Computed values

BaMg3O4 in Pm-3m | PBEsol (remark: doubtful: the cell and its end members may not have kept one structure) | formation energy referenced to the Fm-3m phases of MgO and BaO: 629.2 meV/atom